Calculated properties

[r2SCAN+rVV10] bare Al(111), C atom (bonded to 3 H and C) of intact adsorbed EtSH, coverage 0.91 per nm²: length of the C–H bond = 1.09 Å, bond length d(C-C) = 1.52 Å, height h above the top non-H atom of the adsorbate-free slab = 3.9 Å
[DD-PBE0] O_i defect in amorphous In-Zn oxide, cation ratio In:Zn = 1:5, at a site where it rests at charge 0 as a peroxide ion, with O bonded to Zn at 2.05 Å, In at 2.39 Å, and O bonded to Zn at 2.03 Å, Zn at 2.22 Å, Fermi level at the conduction band minimum, against ½O2 (remark: a learned potential made the glass; not checked against measurements, and a related check on crystals missed; a single hole may be bound too weakly; one site in one model): defect formation energy, q = -1 = 0.24 eV
[ωB97X-D3(BJ)] product complex for the gas-phase ligand-exchange reaction TiF4 + Al(CH3)2Cl → TiClF3 + Al(CH3)2F, spin-zero state: length of the Ti–F bond that is cleaved in the reaction = 1.99 Å, Ti–F Mayer BO (bond cleaved in the reaction) = 0.44, length of the Al–Cl bond that is cleaved in the reaction = 4.10 Å, Al–Cl Mayer BO (bond cleaved in the reaction) = 0.00, r_Ti–Cl (bond formed during the reaction) = 2.16 Å, titanium-chlorine bond order from Mayer analysis for the bond that the reaction forms = 1.19
[rev-vdW-DF2//r2SCAN+rVV10] methylated amorphous SiO2 with 2.8 × 10¹⁴ Si-CH3/cm² and 1.4 × 10¹⁴ OH/cm² (SiOCH model), reaction O-H* + Ru(dmbd)(CO)3 → O-Ru(CO)3(dmbd·H)* (Ru(dmbd)(CO)3 = tricarbonyl(2,3-dimethylbutadiene)ruthenium) at a full inhibitor layer of (dimethylamino)trimethylsilane (bound by SiMe3(NMe2) + H* → SiC3H9* + C2H7N; 0.7 per nm²), 1.45 nm² surface unit cell (remark: not checked against measurements; one patch of a glass that a learned potential made; the slab may have a lower form): reaction energy from the separated reactants to the adsorbed products = 0.29 eV
[DFT (PBEsol)] P at the fcc Cu Σ17(410)[001] symmetric tilt grain boundary, A = 0.79 nm² per solute (remark: only its sign in r2SCAN was checked against measurements): solute-induced change in the work of separation per solute atom in the Rice-Wang model, lowest-energy site on either fracture surface (negative = embrittling) = -0.72 eV
[ωB97M-V without VV10//ωB97X-D3(BJ)] gaseous GeH3Br, name: bromogermane (remark: not checked against measurements): static isotropic electronic polarizability α_iso = 8.11 Å^3
[RPBE//rev-vdW-DF2] elementary step Mo(NH2)Cl2* + H* → Mo(NH2)Cl* + HCl* on β-Mo2N(001) with mixed Mo/N termination (remark: this method puts whole depositions too far uphill; the program warned about an electronic state): ΔrE for separately adsorbed species = 1.59 eV
[PBE0-D3(BJ)//ωB97X-D3(BJ)] the gas-phase ligand exchange MoCl4 + Si2H6 → MoHCl3 + SiH3SiH2Cl (remark: not checked against measurements): activation enthalpy at 298 K relative to the separated reactants on the triplet surface = 80.2 kJ/mol
[scalar-relativistic Hartree-Fock] nitrogen–zirconium neutral-atom pair in isolation, lowest-lying state found, classical elastic scattering, repulsive part of the interaction, vs. relative kinetic energy (remark: not checked against measurements): momentum-transport cross section for collisions at 100 eV = 2.53 Å², momentum-transport cross section for collisions at 300 eV = 1.54 Å², momentum-transport cross section for collisions at 1000 eV = 0.733 Å², momentum-transport cross section for collisions at 3000 eV = 0.322 Å²
[rev-vdW-DF2] cyclic adsorbate cyclo[C(CH2CH3)(O)CCHCHCH] on a Ru(10-15) slab: q_Bader(ads) = -1.07 e, work function change upon adsorption at one adsorbate per 1.35 nm² = -0.41 eV, maximum harmonic vibrational wavenumber of the adsorbate = 3054 1/cm
[rev-vdW-DF2] SiCl4 on the unpassivated, Ti-terminated (111) surface of TiN, coverage 1.08 per nm², reacted: split into SiCl (on Ti) and 3 × Cl (on Ti), 3 Si-Cl bonds opened (remark: the same calculation in r2SCAN+rVV10 missed its lab check; other products may be lower): energy of reactive adsorption from the gas phase, negative for exothermic adsorption = -8.37 eV
[r2SCAN+rVV10] otherwise clean Si(001)-2×1, reaction F* + H* → HF(g) (recombinative desorption) at the two atoms of one dimer (Si-F and Ge-H), 2.36 nm² surface cell: transition-state shift in the cell's outward dipole with respect to the surface before the reaction step = 0.12 e Å, net charge on the reacting Si atom from Hirshfeld population analysis of the transition state = 0.13 e, net charge on the reacting Ge atom from Hirshfeld population analysis of the transition state = -0.08 e, net charge on the reacting F atom from Hirshfeld population analysis of the transition state = -0.09 e, net charge on the reacting H atom from Hirshfeld population analysis of the transition state = 0.10 e, post-step minus pre-step surface dipole moment per cell (outward positive, any released gas excluded) = 0.06 e Å